{"formula": "tetragonal Al₄Ca", "sg": "I4/mmm, No. 139", "xc": "PBEsol + Boltzmann transport", "remark": "the same calculation in r2SCAN missed its lab check", "electron mean free path at 295 K, as ρλ over the phonon-limited resistivity (along a) [nm]": 7.86, "electron mean free path at 295 K, as ρλ over the phonon-limited resistivity (along c) [nm]": 7.37, "current-weighted electron mean free path at 295 K (along a) [nm]": 8.72, "current-weighted electron mean free path at 295 K (along c) [nm]": 7.89}
{"formula": "amorphous indium zinc oxide with an atomic In:Zn ratio of 1:1", "case": "O atom (bonded to 3 In; to 4 In without the defect; 2.84 Å from the defect) at interstitial H (charge -1; as H on metal; nearest metals In at 1.7 Å, In at 1.9 Å, In at 2.7 Å, In at 2.8 Å and In at 3.4 Å)", "xc": "DFT-r2SCAN", "remark": "such values missed their lab check; a learned potential made the glass; usually not the lowest form at this charge", "quadrupole coupling C_Q of ¹⁷O [MHz]": 3.94, "field-gradient asymmetry η": 0.67}
{"formula": "neutral Sn atom interacting with a neutral Tl atom in vacuum", "case": "zero of energy at infinitely separated atoms, lowest electronic state obtained", "xc": "scalar-relativistic MP2", "remark": "not checked against measurements; lacks spin-orbit coupling, which matters here", "interaction energy (2 Å apart) [eV]": 3.253, "interaction energy (2.2 Å apart) [eV]": 0.392, "interaction energy (2.4 Å apart) [eV]": -1.157, "interaction energy (2.6 Å apart) [eV]": -1.801}
{"formula": "amorphous Al2O3 between TiN(001) electrodes with 5.2 more O per nm²", "case": "O atom (bonded to 2 Al at 1.73 to 1.75 Å with an angle of 145°; 4.1 Å into the amorphous Al2O3 from the electrode's outer plane) in a stack", "xc": "r2SCAN ΔSCF", "remark": "atoms' shifts narrowly missed their lab check; one small model of the interface; the stack has a lower, rebuilt form; the oxide's binding energies are probably too high", "core-level O 1s binding energy (from the Fermi level, calibrated to one measured line) [eV]": 529.65}